ordered SnZnTe0.75Se1.25 (Cmm2, no. 35)
functional: rev-vdW-DF2
ΔH_f: -0.36 eV atom⁻¹

ordered Ba0.5Sr0.5PtGa (P-3m1, no. 164)
functional: optB88-vdW
remark: doubtful: it includes the strain energy of another functional's geometry
ΔH_f: -0.85 eV atom⁻¹

TiIn (Pmma, no. 51)
functional: DFT-r2SCAN
ΔH_f: -0.18 eV atom⁻¹

Ta2W3S10 (Cm, no. 8), isolated sheet, 1L
functional: rVV10
ΔH_f: -0.90 eV atom⁻¹

K2AgAuS2 (C2/m, no. 12)
functional: DFT-PBEsol
ΔH_f: -0.70 eV atom⁻¹

Fe6Co (R-3m)
functional: PET-OMat-S (machine-learned potential)
ΔH_f: -0.02 eV atom⁻¹

Pd2Au8Ag (C2/m, no. 12)
functional: DFT-HSE06
remark: doubtful: it includes the strain energy of another functional's geometry
ΔH_f: -0.09 eV atom⁻¹

Sc3GeTe2 (C2/c, no. 15)
functional: DFT-r2SCAN
ΔH_f: -1.27 eV atom⁻¹

ordered Mg0.5Cd0.5S (Pna2_1, no. 33)
functional: MS-PBEl
remark: doubtful: it includes the strain energy of another functional's geometry
ΔH_f: -1.04 eV atom⁻¹

Zr4Ti2NbN7 (R-3m, no. 166)
functional: r2SCAN-L
ΔH_f: -1.73 eV atom⁻¹

HfTa3C2 (P-3m1, no. 164)
functional: DFT-PBEsol
ΔH_f: -0.65 eV atom⁻¹

GaPOS3 (P1, no. 1)
functional: DFT-r2SCAN
ΔH_f: -0.93 eV atom⁻¹